First-principles data

anatase TiO2 co-doped with 1 Be on Ti and 2 F on O sites per 8 formula units, relaxed to zero stress, lowest-energy configuration sampled, SG P1, axes as in ideal anatase, a ≤ b by r2SCAN+rVV10 (remark: not checked against measurements; includes local shifts around the defects) → mean polar displacement of Ti along a 0.009 Å, mean polar displacement of Ti along b 0.012 Å, mean polar displacement of Ti along c 0.073 Å
perovskite CaTiO3 supercell of 8 formula units with 1 Ti replaced by Ga and another 1 by Nb, zero-stress geometry in P1, lowest-energy atomic arrangement found, axes chosen so that apc ≤ bpc ≤ cpc by r2SCAN+rVV10 (remark: not checked against measurements; functionals disagree on how polar it is; includes local shifts around the defects) → mean polar displacement of Ti along a 0.018 Å, mean polar displacement of Ti along b 0.007 Å, mean polar displacement of Ti along c 0.025 Å
perovskite superlattice with SrTiO3 and LaAlO3 layered parallel to the (111) plane, 3 cation planes alternating with 1, at zero stress, P1 space group, pseudo-cubic axes ordered a ≤ b ≤ c by DFT (PBEsol) (remark: not checked against measurements; omits the quantum motion that keeps real SrTiO3 non-polar) → mean polar displacement of Ti along a 0.027 Å, mean polar displacement of Ti along b 0.024 Å, mean polar displacement of Ti along c 0.023 Å
perovskite (BaTiO3)_8 containing 2 substitutional Hf at Ti positions, solid solution modeled by a single SQS, zero applied stress, Cm space group, a ≤ b ≤ c in pseudocubic notation by DFT (PBEsol) (remark: not checked against measurements; includes local shifts around the defects) → mean polar displacement of Ti along a 0.074 Å, mean polar displacement of Ti along b 0.074 Å, mean polar displacement of Ti along c 0.170 Å
rutile TiO2 with 2 In for Ti and 1 O vacancy in 12 formula units, lowest arrangement found, stress-free, space group Pm, the ideal rutile cell's axes a ≤ b by DFT (PBEsol) (remark: not checked against measurements; the rutile cell can't hold a distortion that may lower it; undoped rutile TiO2 comes out much too soft; includes local shifts around the defects) → mean polar displacement of Ti along a 0.043 Å, mean polar displacement of Ti along b 0.043 Å, mean polar displacement of Ti along c 0.008 Å
lanthanum- and tungsten-doped TiO2 anatase (2 La and 1 W in place of titanium in 8 formula units), relaxed to zero stress, lowest-energy configuration sampled, SG P1, axes as in ideal anatase, a ≤ b by r2SCAN+rVV10 (remark: not checked against measurements; the anatase cell is probably only metastable; the anatase cell is partly reconstructed; includes local shifts around the defects) → mean polar displacement of Ti along a 0.012 Å, mean polar displacement of Ti along b 0.186 Å, mean polar displacement of Ti along c 0.053 Å, ionic polarization from formal charges 9.6 μC/cm²
perovskite (SrTiO3)_8 containing 4 substitutional Ca at Sr positions, one quasi-random cell, (001) film clamped to the lattice of SrVO3, space group Pm, pseudocubic axes a ≤ b by r2SCAN+rVV10 (remark: not checked against measurements; the perovskite cell's tilts and polarity may come from its cation order; for one orientation of the dopants; omits the quantum motion that keeps real SrTiO3 non-polar; includes local shifts around the defects) → mean polar displacement of Ti along a 0.000 Å, mean polar displacement of Ti along b 0.006 Å, mean polar displacement of Ti along c 0.113 Å
lanthanum- and tantalum-doped TiO2 anatase (1 La and 1 Ta in place of titanium in 8 formula units), relaxed to zero stress, lowest-energy configuration sampled, SG P1, axes as in ideal anatase, a ≤ b by r2SCAN+rVV10 (remark: not checked against measurements; includes local shifts around the defects) → mean polar displacement of Ti along a 0.026 Å, mean polar displacement of Ti along b 0.005 Å, mean polar displacement of Ti along c 0.081 Å
perovskite SrTiO3 with 1 Ge for Ti in 8 formula units, stress-free, space group R3, pseudocubic axes a ≤ b ≤ c by DFT (PBEsol) (remark: not checked against measurements; functionals disagree on whether it's polar; its symmetry isn't settled; omits the quantum motion that keeps real SrTiO3 non-polar; includes local shifts around the defects) → mean polar displacement of Ti along a 0.011 Å, mean polar displacement of Ti along b 0.011 Å, mean polar displacement of Ti along c 0.011 Å
perovskite (SrTiO3)_8 containing 3 substitutional Zr at Ti positions, P1, one SQS, σij = 0, pseudocubic frame with a ≤ b ≤ c by DFT-LDA (remark: not checked against measurements; omits the quantum motion that keeps real SrTiO3 non-polar; includes local shifts around the defects) → mean polar displacement of Ti along a 0.068 Å, mean polar displacement of Ti along b 0.066 Å, mean polar displacement of Ti along c 0.041 Å
TiO2 in the rutile structure with Ti partially replaced by Al and Ta (1 and 1, respectively, in 8 formula units), lowest-energy configuration found, (001) film under +2% biaxial strain, space group Cm, ideal rutile axes with a ≤ b by DFT-LDA (remark: not checked against measurements; undoped rutile TiO2 comes out much too soft; includes local shifts around the defects) → mean polar displacement of Ti along a 0.024 Å, mean polar displacement of Ti along b 0.024 Å, mean polar displacement of Ti along c 0.031 Å
anatase TiO2 with 2 Ga for Ti and 2 interstitial H in 8 formula units, lowest arrangement found, stress-free, space group P21, the ideal anatase cell's axes a ≤ b by DFT (PBEsol) (remark: not checked against measurements; includes local shifts around the defects) → mean polar displacement of Ti along a 0.020 Å, mean polar displacement of Ti along b 0.020 Å, mean polar displacement of Ti along c 0.000 Å, ionic polarization from formal charges 2.4 μC/cm²
rutile TiO2 with 2 Zn for Ti and 2 O vacancies in 8 formula units, lowest arrangement found, stress-free, space group P1, the ideal rutile cell's axes a ≤ b by DFT-LDA (remark: not checked against measurements; the rutile cell is probably only metastable; undoped rutile TiO2 comes out much too soft; includes local shifts around the defects) → mean polar displacement of Ti along a 0.004 Å, mean polar displacement of Ti along b 0.117 Å, mean polar displacement of Ti along c 0.129 Å
8-formula-unit CaTiO3 perovskite supercell with 1 Mg substituted for Ti and 2 La for Ca, zero-stress geometry in P1, lowest-energy atomic arrangement found, axes chosen so that apc ≤ bpc ≤ cpc by r2SCAN+rVV10 (remark: not checked against measurements; the perovskite cell's tilts and polarity may come from its cation order; functionals disagree on how polar it is; includes local shifts around the defects) → mean polar displacement of Ti along a 0.006 Å, mean polar displacement of Ti along b 0.005 Å, mean polar displacement of Ti along c 0.049 Å
perovskite superlattice with SrTiO3 and SrZrO3 layered parallel to the (001) plane, 1 and 1 cation planes in turn, stress-free, space group Pc, pseudocubic axes a ≤ b by r2SCAN+rVV10 (remark: not checked against measurements; omits the quantum motion that keeps real SrTiO3 non-polar) → mean polar displacement of Ti along a 0.111 Å, mean polar displacement of Ti along b 0.111 Å, mean polar displacement of Ti along c 0.009 Å
perovskite (CaTiO3)_8 containing 1 substitutional Hf at Ti positions, stress-free, space group P1, pseudocubic axes a ≤ b ≤ c by DFT-LDA (remark: not checked against measurements; functionals disagree on how polar it is; includes local shifts around the defects) → mean polar displacement of Ti along a 0.001 Å, mean polar displacement of Ti along b 0.018 Å, mean polar displacement of Ti along c 0.026 Å
Ruddlesden-Popper-type Sr4Ti3O10, (001) film at +1% biaxial strain, space group Fmm2, the ideal Ruddlesden-Popper cell's axes a ≤ b by r2SCAN+rVV10 (remark: not checked against measurements; functionals disagree on whether it's polar) → mean polar displacement of Ti along a 0.039 Å, mean polar displacement of Ti along b 0.039 Å, mean polar displacement of Ti along c 0.000 Å
perovskite (SrTiO3)_8 containing 1 substitutional C at Ti positions, stress-free, space group P1, pseudocubic axes a ≤ b ≤ c by DFT-LDA (remark: not checked against measurements; omits the quantum motion that keeps real SrTiO3 non-polar; includes local shifts around the defects) → mean polar displacement of Ti along a 0.066 Å, mean polar displacement of Ti along b 0.051 Å, mean polar displacement of Ti along c 0.069 Å
8-formula-unit SrTiO3 perovskite supercell with 6 La substituted for Sr and 6 Al for Ti, one quasi-random cell, stress-free, space group Ama2, pseudocubic axes a ≤ b ≤ c by DFT (PBEsol) (remark: not checked against measurements; omits the quantum motion that keeps real SrTiO3 non-polar; includes local shifts around the defects) → mean polar displacement of Ti along a 0.000 Å, mean polar displacement of Ti along b 0.028 Å, mean polar displacement of Ti along c 0.028 Å, ionic polarization from formal charges 0.3 μC/cm²
perovskite (SrTiO3)_4 containing 3 substitutional Ba at Sr positions, lowest arrangement found, (111) film at 0% biaxial strain, space group Pm, pseudocubic axes a ≤ b ≤ c by r2SCAN+rVV10 (remark: not checked against measurements; for one orientation of the dopants; omits the quantum motion that keeps real SrTiO3 non-polar; includes local shifts around the defects) → mean polar displacement of Ti along a 0.079 Å, mean polar displacement of Ti along b 0.098 Å, mean polar displacement of Ti along c 0.098 Å
TiO2 in the rutile structure with Ti partially replaced by Al and P (1 and 1, respectively, in 8 formula units), space group P1, lowest-energy configuration sampled, fully relaxed at zero pressure, a ≤ b in the parent rutile frame by r2SCAN+rVV10 (remark: not checked against measurements; undoped rutile TiO2 comes out much too soft; includes local shifts around the defects) → mean polar displacement of Ti along a 0.036 Å, mean polar displacement of Ti along b 0.047 Å, mean polar displacement of Ti along c 0.007 Å
perovskite (SrTiO3)_8 containing 6 substitutional Zr at Ti positions, P21, one SQS, σij = 0, pseudocubic frame with a ≤ b ≤ c by DFT (PBEsol) (remark: not checked against measurements; omits the quantum motion that keeps real SrTiO3 non-polar; includes local shifts around the defects) → mean polar displacement of Ti along a 0.000 Å, mean polar displacement of Ti along b 0.000 Å, mean polar displacement of Ti along c 0.142 Å
rutile TiO2 with 1 Ti replaced by Zn and 1 oxygen vacancy in a supercell of 16 formula units, most stable of the configurations tested, unstressed, monoclinic Cm, axes as in ideal rutile with a ≤ b by r2SCAN+rVV10 (remark: not checked against measurements; undoped rutile TiO2 comes out much too soft; includes local shifts around the defects) → mean polar displacement of Ti along a 0.022 Å, mean polar displacement of Ti along b 0.022 Å, mean polar displacement of Ti along c 0.044 Å
perovskite (SrTiO3)_4 containing 3 substitutional Ba at Sr positions, lowest arrangement found, (001) film clamped to the lattice of SrRuO3, space group P4mm, pseudocubic axes a ≤ b by DFT (PBEsol) (remark: not checked against measurements; for one orientation of the dopants; omits the quantum motion that keeps real SrTiO3 non-polar; includes local shifts around the defects) → mean polar displacement of Ti along a 0.000 Å, mean polar displacement of Ti along b 0.000 Å, mean polar displacement of Ti along c 0.170 Å
perovskite SrTiO3 supercell of 4 formula units with 1 Ti replaced by Mg and another 2 by Nb, zero-stress geometry in P1, lowest-energy atomic arrangement found, axes chosen so that apc ≤ bpc ≤ cpc by DFT-LDA (remark: not checked against measurements; functionals disagree on how polar it is; omits the quantum motion that keeps real SrTiO3 non-polar; includes local shifts around the defects) → mean polar displacement of Ti along a 0.001 Å, mean polar displacement of Ti along b 0.038 Å, mean polar displacement of Ti along c 0.023 Å
perovskite modification of CaTiO3, (001)-oriented Pm film, misfit strain um = -2%, pseudocubic lattice vectors ordered a ≤ b by r2SCAN+rVV10 (remark: not checked against measurements) → mean polar displacement of Ti along a 0.000 Å, mean polar displacement of Ti along b 0.000 Å, mean polar displacement of Ti along c 0.091 Å
anatase TiO2 with 1 B for Ti and 1 interstitial H in 8 formula units, lowest arrangement found, stress-free, space group P1, the ideal anatase cell's axes a ≤ b by DFT-LDA (remark: not checked against measurements; includes local shifts around the defects) → mean polar displacement of Ti along a 0.012 Å, mean polar displacement of Ti along b 0.007 Å, mean polar displacement of Ti along c 0.038 Å
Ruddlesden-Popper-type Sr5Ti4O13, (001) film at +1% biaxial strain, space group Cmc21, the ideal Ruddlesden-Popper cell's axes a ≤ b by DFT-LDA (remark: not checked against measurements; functionals disagree on how polar it is; its symmetry isn't settled) → mean polar displacement of Ti along a 0.029 Å, mean polar displacement of Ti along b 0.029 Å, mean polar displacement of Ti along c 0.000 Å
perovskite BaTiO3 with 7 Ca for Ba in 8 formula units, one quasi-random cell, stress-free, space group Pm, pseudocubic axes a ≤ b ≤ c by DFT (PBEsol) (remark: not checked against measurements; includes local shifts around the defects) → mean polar displacement of Ti along a 0.000 Å, mean polar displacement of Ti along b 0.133 Å, mean polar displacement of Ti along c 0.114 Å
Ruddlesden-Popper-type Ba3Ti2O7, (001) film at +2% biaxial strain, space group Fmm2, the ideal Ruddlesden-Popper cell's axes a ≤ b by DFT (PBEsol) (remark: not checked against measurements) → mean polar displacement of Ti along a 0.140 Å, mean polar displacement of Ti along b 0.140 Å, mean polar displacement of Ti along c 0.000 Å
Ruddlesden-Popper-type Sr3Ti2O7, (001) film at +2% biaxial strain, space group Cmc21, the ideal Ruddlesden-Popper cell's axes a ≤ b by DFT (PBEsol) (remark: not checked against measurements; functionals give different space groups) → mean polar displacement of Ti along a 0.085 Å, mean polar displacement of Ti along b 0.085 Å, mean polar displacement of Ti along c 0.000 Å
rutile TiO2 with 1 Ti replaced by Mg and 1 oxygen vacancy in a supercell of 8 formula units, most stable structure found, P1 symmetry, (110) film epitaxially constrained to RuO2, axes referred to ideal rutile with a ≤ b by DFT (PBEsol) (remark: not checked against measurements; for one orientation of the dopants; undoped rutile TiO2 comes out much too soft; includes local shifts around the defects) → mean polar displacement of Ti along a 0.008 Å, mean polar displacement of Ti along b 0.005 Å, mean polar displacement of Ti along c 0.137 Å